DFT results

[LDA] PZT 50/50 (Pm), Hᵢ⁰, pure-element reservoirs, 30-atom supercell (remark: doubtful: it includes the strain energy of another functional's geometry): E_f = 0.56 eV
[PET-MAD-S 1.6 (machine-learned potential)] ordered CdSe₀.₄Te₀.₆ (Cm), V_Te⁰ (site 2 of 3), pure-element reservoirs, 30-atom supercell: E_f = 2.78 eV
[r²SCAN] ordered Sn₀.₇₅Ge₀.₂₅O₂ (Immm), V_O⁰ (site 2 of 3), pure-element reservoirs, 24-atom supercell (remark: doubtful: it includes the strain energy of another functional's geometry): E_f = 4.41 eV
[PBE+D3(BJ)] Si₄N₄SeO (Cm), V_N⁰ (site 2 of 2), pure-element reservoirs, 30-atom supercell (remark: doubtful: it includes the strain energy of another functional's geometry): E_f = 4.86 eV
[PBE] SnHfS₂Se₂ (P3m1), V_Sn⁰, pure-element reservoirs, 24-atom supercell (remark: doubtful: it includes the strain energy of another functional's geometry): E_f = 2.50 eV
[PBE+D3(BJ)] Ti₃TaSe₈ (P-3m1), V_Ti⁰ (site 2 of 2), pure-element reservoirs, 36-atom supercell: E_f = 5.87 eV
[SCAN] α-cristobalite silica, V_Si⁰, silicon-rich, 24 atoms/cell (remark: doubtful: it includes the strain energy of another functional's geometry): E_f = 16.88 eV
[PBEsol] ordered Si₀.₅Ge₀.₅ (P-3m1), V_Ge⁰ (next to 1 Ge and 3 Si), Si-rich chemical potentials, 32 atoms per supercell, biaxial ε∥ = -1.2% in (0001): E_f = 2.78 eV
[MACE-MPA-0 (machine-learned potential)] NbLi₂SbO₆ (R-3), V_Sb⁰, pure-element reservoirs, 40-atom supercell (remark: doubtful: the cells may differ in a second way, such as a distortion that only some of them made, so their differences needn't come from the stated change): E_f = 11.12 eV
[r²SCAN] ordered Cd₀.₆Zn₀.₄O (R-3m), V_O⁰ (site 2 of 3), pure-element reservoirs, 30-atom supercell (remark: doubtful: it includes the strain energy of another functional's geometry): E_f = 3.75 eV
[LDA] lead metasilicate (Pm-3m), Si_Pb⁰, pure-element reservoirs, 40-atom supercell (remark: doubtful: it includes the strain energy of another functional's geometry): E_f = 1.65 eV
[MACE-MPA-0 (machine-learned potential)] FeRuLa₂Si₂ (P-4m2), V_La⁰, pure-element reservoirs, 24-atom supercell: E_f = 2.69 eV
[PET-OMat-S (machine-learned potential)] AlCuNi (P3m1), Cu_Ni⁰, pure-element reservoirs, 27-atom supercell: E_f = 0.25 eV
[PBE] ordered Sn₀.₁₂₅Si₀.₃₇₅Ge₀.₅ (P3m1), V_Ge⁰ (site 4 of 4), pure-element reservoirs, 32-atom supercell: E_f = 2.86 eV
[SevenNet-0 (machine-learned potential)] ordered Sn₀.₂Si₀.₈C (R3m), V_Si⁰ (site 2 of 4), pure-element reservoirs, 40-atom supercell: E_f = 8.46 eV
[PBEsol] hafnium silicate (Cmmm), V_O⁰ (next to 2 Si), pure-element reservoirs, 24-atom supercell: E_f = 5.49 eV